Hf4TaW3Si4 in I-42m, (001) biaxial strain, ε = -0.75% | GGA-PBEsol | density of states within about 0.4 eV of the Fermi energy: 0.474 states/eV per atom | elastic strain energy: 2.423 meV atom⁻¹ | average in-plane normal stress (+ tensile, − compressive): -3.236 GPa
Nb3WO8 in Pm-3m | SevenNet-l3i5 (machine-learned potential) | average volume per atom: 10.7 Å^3/atom
CuAlSeTe in I212121 | vdW-DF2 | formation energy: -0.58 eV/atom
ZrTi4C5 in I4/m, on the lattice of TaTi4C5 | r²SCAN | phonon-limited in-plane resistivity ρ_ab at 300 K: 13.60 μΩ-cm | phonon-limited electrical resistivity ρ_c at 300 K: 14.16 μΩ-cm | electron-phonon coupling strength λ: 0.213 | mean free path of electrons at 300 K: 21.96 nm